crystal; space group; system; functional; remark; valence band maximum below the vacuum level [eV]
MgZnTe2; Pna21; (100) surface, 11.4 Å film; r2SCAN; -; 5.8
SrYAuSe3; -; (010) film, about 8 Å thick (on the ordered crystal's own axes), with Te for the outermost Se; GAM; -; 5.0
monoclinic CsVSe2; C2/c; (001) slab, 10.6 Å film; HSE06; doubtful: this k-mesh is coarse for a metal; 4.7
orthorhombic Ca2CdSb2; Cmc21; (100) slab, 9.2 Å film; PBEsol+D3(BJ); -; 4.1
SrCaCu2As2; P-3m1; (11-20) surface, 8.3 Å film; HSE06; -; 3.9
InGa4AsSb4; R3m; (11-20) surface, 8.6 Å film; PBEsol; -; 4.7
tetragonal Pb5SSe2Te2; I4mm; (110) slab, 8.8 Å film; HSE06; -; 4.9
monoclinic Hf3TiS2Se6; C2; ultrathin sheet, 2 layers; LDA; -; 5.7
trigonal LiBaInCl6; P312; (11-20) slab, 13.1 Å film; BEEF-vdW; -; 7.5
MgCd2S2Se; Imm2; (100) surface, 6.2 Å film; PBEsol; -; 5.9
trigonal Cu2FeAlO4; P-3m1; (11-20) slab, 7.0 Å film; BEEF-vdW; doubtful: the run may have ended in a false, metastable or unconverged electronic or spin state; 4.9
trigonal CsNaPH; P3m1; (11-20) slab, 20.3 Å film; optB86b-vdW; -; 3.1